HSE12 run on VZnCd2Sn3 (C2/m) (remark: not the ground state) finished: net magnetization = 0.43 μ_B/atom
hybrid DFT (HSE06) run on LiSb3O8 (P21/c) (remark: doubtful) finished: mh* (harmonic average over directions) = 2.166 mₑ
DFT (LDA) run on MAX-phase Ta2GaC, (0001)-plane biaxial strain: -2% finished: calculated E_gap = 0.00 eV
HISS run on Ni2AuZn (P4/mmm), pressure: 7.5 GPa (remark: doubtful: the cell isn't fully relaxed) finished: DOS within ~0.2 eV of EF = 0.251 states/eV per atom, spin polarization near EF = -13.19 %, highest spin moment of any atom = 0.994 Bohr magnetons